Computed values

| crystal | space group | system | functional | remark | result |
|---|---|---|---|---|---|
| Hf | P63/mmc | interstitial Cr | optB86b-vdW on r2SCAN geometries | not checked against measurements | heat of solution of Cr from bulk chromium 2.58 eV |
| Ta3N5 in non-crystalline form | - | one triplet O2 molecule, lowest-energy solute site in one amorphous cell, centred 2.7 Å from the nearest atom of the solute-free host, minimum solute–host separation r(O–N) = 2.73 Å | rev-vdW-DF2 on r2SCAN+rVV10 geometries | not checked against measurements; a learned potential made the glass; the search can miss sites where the gas takes an electron or reacts; for the intact gas, which may also react with the glass | insertion energy (from the gas phase, negative when bound) -0.18 eV |